r2SCAN+rVV10 run on fluorinated monoclinic HfO2(-111), with 18.3 F per nm², band of the Hf-F stretch of F bonded to two Hf (mixed with the antisymmetric Hf-F stretch of F bonded to three Hf; the higher in wavenumber of 2 such; 9 modes per cell), 1.3 nm² cell (remark: such values missed their lab check in r2SCAN+rVV10) finished: lowest harmonic frequency in the band = 526 1/cm, ν̃_harm of the band's highest-wavenumber component = 565 1/cm